Crystal, Symmetry, System, lab value, Method, Remark, Result
triclinic C₄H₁₂F₄O₂Se₂Sn₂, P-1, pressurized to 2 GPa, -, B1WC, -, computed lowest direct bandgap 4.922 eV
Nb₂AlC MAX phase, P6₃/mmc, -, -, r²SCAN-L, -, enthalpy of formation -0.59 eV/atom
BiN2F5, Immm, +3% biaxial strain in the (100) plane, -, GW (G₀W₀@r²SCAN), -, computed lowest direct bandgap 6.752 eV
monoclinic C₃H₉ClGe, P2₁/m, pressurized to 4 GPa, -, rVV10, -, CBM effective mass 1.12 m₀
monoclinic Cu3 In2 Pd3 Sb1 Sn1, Pm, (001) plane strained biaxially by +0.5%, -, r2SCAN, doubtful, strain-induced change in total energy 0.413 meV atom⁻¹
orthorhombic Al2 As6 Ga5 In1 P2, Fmm2, (001) plane strained biaxially by -4.5%, -, r2SCAN, -, volume 21.6 Å3/atom
orthorhombic Cd2 O5 Sr3, Immm, -, -, HSE06, -, computed lowest direct bandgap 1.506 eV
W2SnS6, P3m1, -1% biaxial strain in the (0001) plane, -, r²SCAN+D3(BJ), -, ε_zz (z normal to the (0001) plane) 0.419 %
As2Se3, C2/m, at 1.5 GPa, As2Se3 (amorphous) at ambient pressure: optical gap 1.8 eV (approximate), GLLB-SC, -, computed band gap 1.05 eV
Ta2GaC MAX phase, P63/mmc, +2% biaxial strain in the (0001) plane, -, GAM, -, volume 14.4 Å3/atom
hexagonal Hf1 Ir1 Sn1, P-62m, -, -, LDA, -, "near-Fermi-level density of states (DOS, window half-width ≈ 0.2 eV) 0.202 states/eV per atom"
rhombohedral In1 S2 Sb1, R3m, -, -, r²SCAN+rVV10, -, directional harmonic mean hole mass ⟨1/m_h*⟩⁻¹ 0.465 m₀